First-principles data

formula  space group  method  net moment [μB/atom]
CuIrTeO6  C2/c  r2SCAN+U  0.22
LaCe2MoN5  I4/mcm  r²SCAN  0.00
CaOsBr6  C2/m  r2SCAN+rVV10  0.00
RhPt2Cu  P4/mmm  r²SCAN  0.46
BaYOsO6  P312  r²SCAN  0.11
UWC2  Pnma  r²SCAN  0.00
Sc2CoPt3Si4  P-4m2  r²SCAN  0.00
ordered TiTa0.8Nb0.2  C2/m  r²SCAN  0.00
CrTi4Se8  C2/m  r²SCAN  0.00
Li2FeV(PO4)2(OH)2  P-1  r2SCAN+U  0.00
Cu2Cr3SnS8  R-3m  r²SCAN  0.00
CoZn  P4/nmm  r²SCAN  0.88
Na3Ce2InS6  C2/m  r²SCAN  0.00
HfTiSn  P63/mmc  r²SCAN  0.00
MnFeRuAs  F-43m  r²SCAN  0.00
Na4PuO4  C2/m  r²SCAN  0.00